Q: What does r2SCAN give for the point defect Sb$_{Sn}$ in Sn$_{2}$Pd$_{4}$CaSr in P$\bar{6}$m2 (1-in-8 replacement)?
A: The substitutional energy is -0.28 eV.

Q: What does LDA give for the point defect Pd$_{Ag}$ (next to 8 Ca) in Ag$_{5}$IrCa$_{6}$ in C2/m (1-in-15 replacement) (remark: doubtful: it includes the strain energy of another functional's geometry)?
A: The substitutional energy is -0.92 eV.

Task: estimate the PBEsol result for As substituting for Se in a sheet of Th2S2SeH2 (1 in 4).
Answer: substitutional energy 2.53 eV

Task: estimate the LDA result for the point defect S$_{Se}$ (site 2 of 3) in V$_{2}$NiSe$_{6}$ in C2/m (1-in-18 replacement) (remark: doubtful: it includes the strain energy of another functional's geometry).
Answer: substitutional energy -0.59 eV

Q: What does HSE06 give for the point defect Cu$_{Ru}$ in Ga$_{2}$Ru$_{2}$YB in P4/mmm (1-in-8 replacement) (remark: doubtful: it includes the strain energy of another functional's geometry)?
A: The substitutional energy is 1.91 eV.

Q: What does HSE06 give for the point defect In$_{Ge}$ in Al$_{4}$Pt$_{3}$Sr$_{2}$Ge in P$\bar{4}$m2 (1-in-4 replacement) (remark: doubtful)?
A: The substitutional energy is 0.26 eV.

Task: estimate the MACE-MPA-0 (machine-learned potential) result for the point defect Ag$_{Fe}$ in Ni$_{6}$Co$_{3}$Fe$_{2}$Mn in P2/m (1-in-4 replacement).
Answer: substitutional energy 1.49 eV

Q: What does BEEF-vdW give for Sb substituting for Zn (site 5 of 5) in Mg3Zn5S5Te3 in P3m1 (1 in 15) (remark: doubtful: it includes the strain energy of another functional's geometry)?
A: The substitutional energy is 2.39 eV.

Q: What does r2SCAN give for the point defect Mn$_{V}$ in Ru$_{3}$V$_{2}$ in I4/mmm (1-in-10 replacement)?
A: The substitutional energy is 0.31 eV.

Task: estimate the SevenNet-l3i5 (machine-learned potential) result for the point defect Se$_{S}$ (6-fold site) in La$_{3}$NOS$_{2}$ in C2/m (1-in-8 replacement).
Answer: substitutional energy 0.18 eV

Q: What does r2SCAN give for the point defect Mg$_{Al}$ in L21 AlCu$_{2}$Ti (1-in-8 replacement)?
A: The substitutional energy is 0.94 eV.

Task: estimate the HSE06 result for the point defect Sc$_{Y}$ (14-fold site) in AlZn$_{2}$Y$_{4}$Mg in R$\bar{3}$m (1-in-16 replacement) (remark: doubtful: it includes the strain energy of another functional's geometry).
Answer: substitutional energy 0.22 eV

Task: estimate the r2SCAN+rVV10 result for Bi substituting for Y (12-fold site) in Y8Te in P-62m (1 in 24).
Answer: substitutional energy -0.74 eV

Q: What does r2SCAN give for the point defect W$_{Ga}$ in zinc-blende GaAs (1-in-16 replacement)?
A: The substitutional energy is 3.63 eV.

Task: estimate the LDA result for Si substituting for As in As2Te3 in P-1 (1 in 18).
Answer: substitutional energy 0.33 eV

Q: What does LDA give for the point defect Ag$_{Cu}$ in AlCuTe$_{2}$ in I$\bar{4}$2d (1-in-8 replacement) (remark: doubtful: it includes the strain energy of another functional's geometry)?
A: The substitutional energy is -0.02 eV.

Q: What does HSE06 give for the point defect Ir$_{Zn}$ in β-MoZnO$_{4}$ (1-in-4 replacement) (remark: doubtful: it includes the strain energy of another functional's geometry)?
A: The substitutional energy is 3.47 eV.

Task: estimate the BEEF-vdW result for the point defect S$_{Se}$ in Fe$_{2}$SrOSe$_{2}$ in Pmmn (1-in-8 replacement) (remark: not the ground state).
Answer: substitutional energy -0.39 eV

Task: estimate the r2SCAN result for the point defect Ca$_{Sr}$ (4-fold site) in HfSrO$_{3}$ in Cmcm (1-in-8 replacement).
Answer: substitutional energy 0.17 eV

Task: estimate the LDA result for the point defect Pb$_{Sn}$ in SnCu$_{4}$Ag in F$\bar{4}$3m (1-in-4 replacement) (remark: doubtful: it includes the strain energy of another functional's geometry).
Answer: substitutional energy 0.69 eV

Q: What does HSE06 give for the point defect S$_{Se}$ (site 1 of 4) in Sc$_{2}$GeSe$_{4}$ in R3m (1-in-16 replacement) (remark: doubtful: it includes the strain energy of another functional's geometry)?
A: The substitutional energy is 0.15 eV.

Q: What does SCAN+rVV10 give for the point defect Eu$_{La}$ (site 1 of 2) in alpha-W$_{2}$La$_{2}$O$_{9}$ (1-in-4 replacement) (remark: doubtful: it includes the strain energy of another functional's geometry)?
A: The substitutional energy is 2.36 eV.

Q: What does HSE06 give for Se-site I (site 2 of 2) in rhombohedral Zn4SSeTe2 in R3m (1 in 6)?
A: The substitutional energy is 2.13 eV.

Q: What does PBEsol give for Ru substituting for Ir in LiSr3IrO6 in R-3c (1 in 4)?
A: The substitutional energy is -0.77 eV.